Calculated properties

[DFT-r2SCAN] TlSe-type TlInSe₂, (110) surface: VBM depth below vacuum = 4.75 eV